DFT results

When Sc6Ru3Ir2 in Immm is calculated with r²SCAN, the average distance between Ru and its 8 nearest neighbours is 2.763 Å.

We ran r²SCAN on monoclinic RuPtRh4Co2Al8 in #10 and found that its average distance between Ru and its 8 nearest neighbours is 2.556 Å and its average distance between Pt and its 8 nearest neighbours is 2.610 Å.

When triclinic Ti4Ir2Ru in #2 is calculated with r²SCAN, the average distance between Ru and its 8 nearest neighbours is 2.666 Å.

We ran r²SCAN on orthorhombic Fe3RuCoNi2 in #38 and found that its average distance between Ru and its 8 nearest neighbours is 2.518 Å.